Computed values

formula, symmetry, method, calculated band gap [eV]
calcium nickel germanide (CaNiGe2), Immm, r²SCAN, 0.00
Na2MgHfTe4, P2/m, HSE, 0.89
SrCl2F2, C2/m, HSE, 4.50
TlLa2NpO8, P2/m, HSE, 2.60
silver disilicate (Ag6Si2O7), P2/c, HSE, 1.45
strontium iron aluminum oxide (Sr2FeAlO6), Fm-3m, r²SCAN+U, 0.00
Na3Sr3SbP2, P-62m, r²SCAN+rVV10, 1.36
tantalum sulfide (Ta5S8), P312, HSE, 0.00
lithium barium tantalum nitride (Li3Ba2TaN4), C2/c, HSE, 3.41
strontium manganese chloride (SrMn5Cl12), C2/m, HSE, 4.73
C30H24N4, P-1, r²SCAN+rVV10, 2.24
K3PaSn2S6, C2/m, r²SCAN+rVV10, 1.28